Simulation summary

When IrKRb₂Br₆ in Fm3̄m, no. 225 is calculated with PBEsol, the m_e* is 0.56 m_e. When Zr₃S₂Se₄ in P3m1, no. 156 is calculated with r2SCAN+D3(BJ), the m_e* is 0.56 m_e. We ran GAM on MgPb3O4 in P-43m and found that its m_e* is 0.78 m_e. When TlRb₃Si₂Se₆ in P1, no. 1 is calculated with SG4, the m_e* is 1.44 m_e. When B₅N₃P₂ in Imm2, no. 44 is calculated with TASK, the m_e* is 0.38 m_e. When MoK₂OF₅ in I4mm, no. 107 is calculated with r2SCAN+D3(BJ)-ATM (remark: doubtful), the m_e* is 6.29 m_e. When SnPtScLi in F4̄3m, no. 216 is calculated with r2SCAN, the m_e* is 1.66 m_e. We ran rMS-RPBEl on Ga4TeS3H4 in P1 and found that its m_e* is 0.35 m_e. When AlIrHfSr in F4̄3m, no. 216 is calculated with PBEsol, the m_e* is 0.76 m_e. When SrBaN₆Cl₂ in Pm, no. 6 is calculated with PBEsol, the m_e* is 1.13 m_e. When BiIrTi in F4̄3m, no. 216 is calculated with MGGAC, the m_e* is 0.71 m_e. When Sr2Ca2Mg2Sb2AsP in Cm is calculated with HISS, the m_e* is 0.31 m_e. We ran PBEsol on Na₈SF₆ in R3̄, no. 148 and found that its m_e* is 0.48 m_e. When NaKRbSb in P6₃mc, no. 186 is calculated with MS-PBEl (remark: doubtful: the cell isn't fully relaxed), the m_e* is 0.15 m_e. When NaLi3ZrSe4 in P-43m is calculated with LDA+SOC, the m_e* is 1.03 m_e. When Mg₄P₆As₁₂S in I4̄3m, no. 217 is calculated with PBEsol (remark: doubtful: the gap is so narrow that the bands may be inverted), the m_e* is 0.87 m_e. When Cs2LiAgThO4 in Cm is calculated with r2SCAN+D4, the m_e* is 0.72 m_e. When CsKHgTe in F-43m is calculated with r2SCAN, the m_e* is 0.36 m_e. When RhZrAs in F4̄3m, no. 216 is calculated with mBEEF (remark: doubtful), the m_e* is 2.67 m_e. When ZnSnMg₄O₆ in P3̄m1, no. 164 is calculated with AM05, the m_e* is 0.79 m_e. When SnCaAgNaS₄ in I4̄, no. 82 is calculated with vdW-DF3-opt2, the m_e* is 0.34 m_e. We ran HISS on LiSrAs in P6₃/mmc, no. 194 and found that its m_e* is 0.41 m_e. We ran OFR2 on In₂MgGeN₄ in I4̄2m, no. 121 and found that its m_e* is 0.11 m_e. When Al₂GaIn₂As₅ in I4̄m2, no. 119 is calculated with OFR2, the m_e* is 0.06 m_e. We ran vdW-DF3-opt1 on SnHf₂S₆ in C2/m, no. 12 and found that its m_e* is 0.54 m_e. We ran r2SCAN on InAgSiS₄ in I4̄, no. 82 and found that its m_e* is 0.31 m_e. We ran PBEsol on ScCsTe₂ in C2/c, no. 15 and found that its m_e* is 1.66 m_e. We ran r2SCAN on CaK₂I₄ in C2/m, no. 12 (remark: doubtful) and found that its m_e* is 0.75 m_e. When Al₆AsP₃Sb₂ in P1, no. 1 is calculated with LDA, the m_e* is 0.32 m_e. When In2Al5P4As3 in R3m is calculated with LDA, the m_e* is 0.34 m_e. We ran HISS on Cu₂SiS₃ in Imm2, no. 44 and found that its m_e* is 0.45 m_e. When Sc₄ZnP₄S in R3m, no. 160 is calculated with r2SCAN+SOC, the m_e* is 4.19 m_e.